DFT results

When cubic intermetallic Cu3Ru (space group Pm-3m) is calculated with DFT-PBE (remark: doubtful: it includes the strain energy of another functional's geometry), the ΔH_mix from the Fm-3m end members Cu and Ru is 259.0 meV per atom.